Crystal	Functional	Remark	Energy of the substitutional O above the most stable state of O there [eV]	Energy of the interstitial O above the most stable state of O there [eV]
GB diffusion of O in the Σ5 (310)[001] symmetric tilt GB of fcc Au	DFT-r2SCAN	this method missed its lab check	0.13	0.00